bare Rh(111), surface Rh atom (bonded to 9 Rh, and to C of the adsorbate; 0.1 Å above the adsorbate-free surface's top heavy atom; one of 3 alike) beside reacted COS (split into CO (on Rh) and S (on Rh)), coverage 1.01 per nm² by r2SCAN ΔSCF on r2SCAN+rVV10 geometries (remark: its lab check passed, but had no case like this; other products may be lower) => binding energy E_b of the rhodium 3d5/2 level with respect to the Fermi energy after calibration to one experimental line 306.90 eV, Rh 3d5/2 relative binding energy (substrate line set to zero) -0.32 eV, Rh 3d5/2 CLS in the initial-state approximation, relative to the substrate peak -0.44 eV, relaxation contribution to the Rh 3d5/2 chemical shift with respect to the substrate peak 0.12 eV
bixbyite yttrium sesquioxide, hydrogen interstitial (H_i), charge +1, C1 symmetry, local vibrational mode: the 2nd highest of 3, a bend or wag of H across its bond to O by r2SCAN meta-GGA => harmonic frequency shift on replacing the defect's hydrogen with deuterium -276.9 1/cm, harmonic frequency ratio r = ω(H)/ω(D) for deuterium substitution of the defect's hydrogen 1.374, harmonic wavenumber shift Δν for ¹⁸O-for-¹⁶O substitution at one oxygen atom 0.99 Å from the defect's hydrogen -1.2 1/cm
gaseous AlH2Br⁻, doublet, anion of: bromodihydridoaluminium by ωB97X-D3(BJ) => zero-point energy 0.348 eV
reaction CH2C* → CH2* + C* on Si-terminated hexagonal MoSi2(10-11) by harmonic transition-state theory on r2SCAN+rVV10//rev-vdW-DF2 (remark: the same calculation in rev-vdW-DF2 missed its lab check on barriers; no saddle was found on the path) => log₁₀ of the forward rate constant k_f (s⁻¹) at 200 °C -3.2, log₁₀ of the forward rate constant k_f (s⁻¹) at 300 °C -0.2, log₁₀ of the forward rate constant k_f (s⁻¹) at 400 °C 1.9, log10 of the backward rate constant in site⁻¹ s⁻¹ at 300 °C and unit coverages -1.8
titanium trialuminide (space group I4/mmm), solute Cu atoms, chemical potentials bounded by the elemental phases or spontaneous vacancy formation, competing compounds not considered by RPBE on r2SCAN geometries (remark: the same calculation in r2SCAN missed its lab check; this route is in doubt) => Ti-rich equilibrium activation enthalpy of diffusion via V_Al, with its most stable site as the zero of energy 2.76 eV, equilibrium activation energy Q for diffusion via Al vacancies in the Al-rich limit, measured from its lowest-energy site 3.62 eV
amorphous Ga2O3, O atom (bonded to 3 Ga at 1.84 to 1.99 Å), defect-free, quenched sample 1 by r2SCAN meta-GGA (remark: such values missed their lab check; a learned potential made the glass; the sign means little, as η is near 1) => C_Q(¹⁷O) -2.85 MHz, asymmetry η_Q of the quadrupole coupling tensor 0.99
Ru6 cluster adsorbed on clean RuAl(110), putative global minimum, unreacted with the surface by DFT (PBEsol) (remark: the same calculation in r2SCAN+rVV10 missed its lab check; a larger cell may hold a lower, longer shape) => E_b = [n E_adatom/slab − E_cluster/slab − (n − 1) E_slab]/n 0.52 eV, single-atom removal energy, referenced to an isolated adatom on the surface 0.82 eV, energy per atom relative to the bulk metal 1.13 eV, mean adsorption energy per atom relative to free atoms (positive = exothermic) 6.64 eV, E_4 + E_2 − E_N (adsorbed clusters, N the total number of atoms) 1.03 eV, E_3 + E_3 − E_N (adsorbed clusters, N the total number of atoms) 1.58 eV
CuAl2 (space group I4/mcm), free-standing 0.43 nm diameter [100] nanowire, 6 atoms per repeat, as Al4Cu2 by RPBE on rescaled r2SCAN geometries (remark: not checked against measurements; partly reconstructed from the ideal cut) => energy per atom relative to the bulk crystal at 0 K 1.086 eV/atom, excess energy per unit nominal surface area at 0 K 1.25 J/m^2